DFT results

(100) Rb2NaMnF6 surface [I4/mmm], slab thickness = 11.7 Å; r²SCAN+rVV10; largest spin moment on one atom: 3.428 μB
Li2TlMnBr6 [P-1], (100) surface, 10.4 Å film; r2SCAN; surface energy: 0.15 J/m²
(111) L12 CoPt3 surface, slab thickness = 4.4 Å; PBEsol+DMFT; largest lasting moment of a d shell in the paramagnet: 1.851 μB; largest instantaneous moment of a d shell: 2.023 μB
Zr3N [R-3c]; rev-vdW-DF2; density of states within about 0.4 eV of the Fermi level: 0.804 states/eV per atom
4Hb-TaSe2, Ni substitutional on Ta (site 2 of 2), 1/12 substitution; r²SCAN+rVV10 (remark: doubtful: the cells may be in different spin or electronic states, so their differences needn't come from the stated change); density of states within about 0.4 eV of the Fermi level: 0.454 states/eV per atom; spin polarisation near the Fermi level: -5.04 %; net spin moment of the cell: 4.058 μB
(110) MgNbRuAl surface [F-43m], slab thickness = 4.4 Å; PBEsol; work function: 4.16 eV
Pt2AgS4 [I4_1/amd]; rev-vdW-DF2; density of states within about 0.4 eV of the Fermi level: 0.529 states/eV per atom
(001) RhNi3 surface [Pmmn], slab thickness = 8.8 Å; HSE06 (remark: doubtful: the run may have ended in a false, metastable or unconverged electronic or spin state); magnetic moment: 0.97 μB per atom
NbMoSe4 [R3m], neutral Nb-on-Mo antisite defect, calculated in a cell of 24 atoms; r²SCAN+D3(BJ); density of states within about 0.4 eV of the Fermi level: 0.540 states/eV per atom
CsRbPdSe2 [C2/m]; vdW-DF-cx; electron effective mass: 0.73 electron masses
Ba3Mg4Au4 [Immm], neutral Ba vacancy (14-fold site), 33-atom cell; PBEsol; density of states within about 0.4 eV of the Fermi level: 0.517 states/eV per atom
Si7C [Pm], Mg substitutional on Si (site 2 of 7), 1/28 substitution; PBEsol; substitution energy: 0.83 eV
(001) Sc3Au2Ga4 surface [C2/m], slab thickness = 21.9 Å; HSE12s; density of states within about 0.2 eV of the Fermi level: 0.339 states/eV per atom
Mn2FeTaO6 [R3]; r²SCANh; theoretical widest gap near the Fermi level: 1.964 eV; theoretical gap between filled and empty levels: 1.964 eV; largest spin moment on one atom: 4.334 μB
AlIn3Se10 [P1]; rev-vdW-DF2; electron effective mass: 0.26 electron masses
MgIn2Po4 [I-4], neutral Po-on-Mg antisite defect, 35-atom cell, chemical potentials of the pure elements; PBEsol (remark: doubtful); formation energy: 2.55 eV